Ta$_{3}$V$_{3}$RhNi (R3)
functional: RPA@r2SCAN
energy relative to the composition-weighted average of V$_{6}$RhNi and Ta$_{6}$RhNi in their Pm$\bar{3}$ forms: 12.20 meV per atom

Ta$_{2}$V$_{4}$RhNi (Pm)
functional: AM05
remark: doubtful: it includes the strain energy of another functional's geometry
energy relative to the composition-weighted average of V$_{6}$RhNi and Ta$_{6}$RhNi in their Pm$\bar{3}$ forms: 32.62 meV per atom